non-crystalline InGaZnO4, O atom (bonded to 1 In, 2 Ga and 1 Zn; 2.98 Å from the defect) at an O vacancy holding one H (charge -1; as H on metal; the missing O was bonded to 2 Ga and 1 Zn; nearest metals Ga at 1.6 Å, Zn at 1.6 Å, Ga at 1.9 Å, Zn at 3.6 Å and Ga at 3.8 Å)
functional: r²SCAN
remark: such values missed their lab check; a learned potential made the glass; metals trap two of the electrons, and in HSE06 such forms are almost never as stable as charge +1; includes a lasting rearrangement of the glass
¹⁷O C_Q: 3.55 MHz
η (EFG): 0.55